{"compound": "rock-salt EuTe", "method": "DFT-PBEsol", "frequency of the q = 0 transverse optical mode [cm-1]": 123, "observed": "zone-centre TO phonon 111.7 cm⁻¹ (2 K, IR measurements)"}
{"compound": "CaO", "method": "DFT (LDA)", "frequency of the q = 0 transverse optical mode [cm-1]": 291, "observed": "zone-centre TO phonon 295 cm⁻¹"}
{"compound": "orthorhombic Nb₂Bi₂SrO₉", "method": "DFT (LDA)", "remark": "the highest polar mode's", "frequency of the q = 0 transverse optical mode [cm-1]": 890}
{"compound": "Pb₂KCl₅", "space_group": "P2₁/c, monoclinic", "method": "DFT (LDA)", "remark": "the highest polar mode's", "frequency of the q = 0 transverse optical mode [cm-1]": 221}
{"compound": "InP", "method": "MS2", "frequency of the q = 0 transverse optical mode [cm-1]": 299, "observed": "zone-centre TO phonon 9.11 THz (cubic)"}
{"compound": "KTaO3", "space_group": "Pm-3m", "method": "LAK", "remark": "the highest polar mode's", "frequency of the q = 0 transverse optical mode [cm-1]": 527}
{"compound": "fluorite EuF₂", "method": "AM05", "frequency of the q = 0 transverse optical mode [cm-1]": 161, "observed": "zone-centre TO phonon 203 cm⁻¹ (fluorite, 80 K)"}
{"compound": "zinc-blende AlP", "space_group": "F-43m, cubic", "method": "hybrid DFT (HSE06)", "frequency of the q = 0 transverse optical mode [cm-1]": 443, "observed": "zone-centre TO phonon 54.5 meV (zincblende)"}
{"compound": "NaCl-type SrSe", "method": "DFT-PBEsol", "frequency of the q = 0 transverse optical mode [cm-1]": 136, "observed": "zone-centre TO phonon 141 cm⁻¹"}
{"compound": "zinc-blende MnS", "method": "BLYP", "frequency of the q = 0 transverse optical mode [cm-1]": 262}
{"compound": "rock-salt NiO", "method": "vdW-DF2", "frequency of the q = 0 transverse optical mode [cm-1]": 305, "observed": "zone-centre TO phonon 401 cm⁻¹ (NaCl type)"}
{"compound": "rutile ZnF₂", "method": "BLYP", "remark": "the highest polar mode's", "frequency of the q = 0 transverse optical mode [cm-1]": 333}